Computed values

DFT (r2SCAN) run on Zr6PtSb2 [P-62m, no. 189] finished: mean Bader charge (Zr) = 1.07 e, mean Bader charge (Pt) = -2.69 e, mean Bader charge (Sb) = -1.88 e
DFT (r2SCAN) run on AuZn6Ga2 [Immm, no. 71] finished: mean Bader charge (Au) = -0.97 e, mean Bader charge (Zn) = 0.26 e, mean Bader charge (Ga) = -0.31 e
DFT (r2SCAN) run on orthorhombic perovskite copper selenite finished: mean Bader charge (Cu) = 1.24 e, mean Bader charge (Se) = 2.09 e, mean Bader charge (O) = -1.11 e
DFT (r2SCAN) run on ThRu2Si2 [I4/mmm, no. 139] finished: mean Bader charge (Th) = 1.90 e, mean Bader charge (Ru) = -1.07 e, mean Bader charge (Si) = 0.12 e
r²SCAN+rVV10 run on AuGe5Te4 [Cm] finished: mean Bader charge (Au) = -0.53 e, mean Bader charge (Ge) = 0.39 e, mean Bader charge (Te) = -0.36 e
DFT (r2SCAN) run on Na2Pb3ZrS6 [C2/m, no. 12] finished: mean Bader charge (Na) = 0.86 e, mean Bader charge (Pb) = 1.07 e, mean Bader charge (Zr) = 2.20 e, mean Bader charge (S) = -1.19 e
r²SCAN+rVV10 run on TlIn2Br2Cl [I4/mmm] finished: mean Bader charge (Tl) = 0.71 e, mean Bader charge (In) = 0.73 e, mean Bader charge (Br) = -0.71 e, mean Bader charge (Cl) = -0.75 e
DFT (r2SCAN) run on CaPd4Bi2 [P42/mnm, no. 136] finished: mean Bader charge (Ca) = 1.41 e, mean Bader charge (Pd) = -0.34 e, mean Bader charge (Bi) = -0.02 e
DFT (r2SCAN) run on Pd4ZnAl [Pnma, no. 62] finished: mean Bader charge (Pd) = -0.61 e, mean Bader charge (Zn) = 0.47 e, mean Bader charge (Al) = 1.98 e
DFT (r2SCAN) run on AuSb2P [Pmm2] finished: mean Bader charge (Au) = -0.56 e, mean Bader charge (Sb) = 0.62 e, mean Bader charge (P) = -0.68 e
DFT (r2SCAN) run on Cs3Ag2O4 [Cmcm] finished: mean Bader charge (Cs) = 0.83 e, mean Bader charge (Ag) = 0.89 e, mean Bader charge (O) = -1.07 e
r²SCAN+rVV10 run on CsKCd2As2 [P4mm] finished: mean Bader charge (Cs) = 0.67 e, mean Bader charge (K) = 0.77 e, mean Bader charge (Cd) = 0.44 e, mean Bader charge (As) = -1.16 e
r²SCAN+rVV10 run on K2PmHoTe4 [P2/m] finished: mean Bader charge (K) = 0.79 e, mean Bader charge (Pm) = 1.78 e, mean Bader charge (Ho) = 1.81 e, mean Bader charge (Te) = -1.29 e
r²SCAN+rVV10 run on Cs2GaSb2 [Pnma] finished: mean Bader charge (Cs) = 0.73 e, mean Bader charge (Ga) = 0.12 e, mean Bader charge (Sb) = -0.79 e
r²SCAN+rVV10 run on AgSnSeS [P4mm] finished: mean Bader charge (Ag) = 0.47 e, mean Bader charge (Sn) = 1.10 e, mean Bader charge (Se) = -0.73 e, mean Bader charge (S) = -0.84 e
DFT (r2SCAN) run on Nb4VRu [P4/mmm, no. 123] finished: mean Bader charge (Nb) = 0.25 e, mean Bader charge (V) = 0.21 e, mean Bader charge (Ru) = -1.22 e
DFT (r2SCAN) run on La12Y6Sc [R-3, no. 148] finished: mean Bader charge (La) = -0.06 e, mean Bader charge (Y) = 0.16 e, mean Bader charge (Sc) = -0.22 e
DFT (r2SCAN) run on LaFeCoP2 [I-4m2] finished: mean Bader charge (La) = 1.51 e, mean Bader charge (Fe) = 0.23 e, mean Bader charge (Co) = 0.05 e, mean Bader charge (P) = -0.89 e
r²SCAN+rVV10 run on C10H4O2S4 [P-1, no. 2] finished: mean Bader charge (C) = 0.15 e, mean Bader charge (H) = 0.09 e, mean Bader charge (O) = -1.15 e, mean Bader charge (S) = 0.10 e
DFT (r2SCAN) run on Y6AgIn [I4/mmm, no. 139] finished: mean Bader charge (Ag) = -1.57 e, mean Bader charge (In) = -1.94 e
DFT (r2SCAN) run on AuSi [Cmcm, no. 63] finished: mean Bader charge (Au) = -0.71 e, mean Bader charge (Si) = 0.71 e
DFT (r2SCAN) run on YSc5Rh4 [P4/mmm] finished: mean Bader charge (Y) = 0.03 e, mean Bader charge (Sc) = 1.39 e, mean Bader charge (Rh) = -1.74 e
DFT (r2SCAN) run on MoIrSi [Pnma] finished: mean Bader charge (Mo) = 0.81 e, mean Bader charge (Ir) = -1.72 e, mean Bader charge (Si) = 0.91 e
DFT (r2SCAN) run on CaLaMgZn [F-43m, no. 216] finished: mean Bader charge (Ca) = 1.27 e, mean Bader charge (La) = 0.85 e, mean Bader charge (Mg) = -0.59 e, mean Bader charge (Zn) = -1.53 e